crystal, case, method, remark, number of free carriers per dopant in the host's bands
bulk InAs (F-43m) in which 1.56% of the indium sites are occupied by thallium (impurity density 2.8×10²⁰ cm⁻³), "periodic doping, neutral charge state, lattice vectors held at pristine r2SCAN+rVV10 values, SOC off", r2SCAN, not checked against measurements, 0.00
MgZnO2 (Pmc21) with 12.5% of the Zn sites occupied by Mo (2.6×10²¹ cm⁻³), "long-range-ordered alloy, q = 0 dopant with periodic images, r2SCAN lattice of the undoped host, site point group m, no SOC", r2SCAN, "not checked against measurements; the host is distorted throughout the cell; another form is close in energy, and other methods may prefer it; one dopant per cell can't show mixed charge states", 0.00
In2O3 (Ia-3) with Mn on 3.12% of the In sites (9.5×10²⁰ cm⁻³), "periodic array of neutral dopants, site beside 6 O, at the undoped r2SCAN lattice, site symmetry 2, no spin-orbit coupling", HSE06 on r²SCAN geometries, "not checked against measurements; another form is close in energy, and other methods may prefer it; one dopant per cell can't show mixed charge states", 0.00
"heavily boron-doped AlN (P63mc, 2.78% of the aluminum replaced, 1.3×10²¹ dopant atoms/cm³)", "neutral dopants in a periodic supercell, undoped r2SCAN lattice parameters, without SOC", LAK on r²SCAN geometries, not checked against measurements, 0.00
InGaZnO4 (R3m) with Sb on 25% of the Ga sites (3.1×10²¹ cm⁻³), "crystal with Ga and Zn in separate layers, periodic array of neutral dopants, at the undoped r2SCAN lattice, site symmetry m, no spin-orbit coupling", r2SCAN, not checked against measurements; one dopant per cell can't show mixed charge states, 0.00
3C polytype of SiC (F-43m) with zinc substituting for 6.25% of the carbon at a dopant density of 3.0×10²¹ cm⁻³, "neutral dopants in a periodic supercell, undoped r2SCAN lattice parameters, without SOC", LAK on r²SCAN geometries, not checked against measurements; one dopant per cell can't show mixed charge states, 0.00
crystalline AlSb (F-43m) containing 6.25 C_Al impurities per hundred Al sites (1.1×10²¹ cm⁻³), "periodic doping, neutral charge state, lattice vectors held at pristine r2SCAN+rVV10 values, SOC off", r2SCAN, not checked against measurements; one dopant per cell can't show mixed charge states, 0.00
GaAs (F-43m) with F on 6.25% of the As sites (1.4×10²¹ cm⁻³), "periodic neutral dopants on C2v sites, pristine r2SCAN cell, no SOC", TASK on r²SCAN geometries, not checked against measurements; the host is distorted throughout the cell; one dopant per cell can't show mixed charge states, 0.00
"Re-substituted 2H-MoTe2 (P63/mmc, 3.12% of Mo replaced, N_Re = 4.1×10²⁰ cm⁻³)", "bulk van der Waals crystal, ordered neutral dopants, lattice fixed at undoped-host r2SCAN+rVV10 values, mm2 (C2v) site, without spin-orbit coupling", TASK on r²SCAN+rVV10 geometries, "not checked against measurements; another form is close in energy, and other methods may prefer it; one dopant per cell can't show mixed charge states", 0.00
bulk InSb (F-43m) in which 3.12% of the indium sites are occupied by aluminum (impurity density 4.5×10²⁰ cm⁻³), "periodic doping, neutral charge state, lattice vectors held at pristine r2SCAN+rVV10 values, SOC off", r2SCAN, not checked against measurements, 0.00
InP (F-43m) with Al on 6.25% of the In sites (1.2×10²¹ cm⁻³), "periodic array of neutral dopants, at the undoped r2SCAN+rVV10 lattice, no spin-orbit coupling", LAK on r²SCAN geometries, not checked against measurements, 0.00
"heavily yttrium-doped GaN (P63mc, 2.78% of the gallium replaced, 1.2×10²¹ dopant atoms/cm³)", "neutral dopants in a periodic supercell, undoped r2SCAN lattice parameters, without SOC", r2SCAN, not checked against measurements, 0.00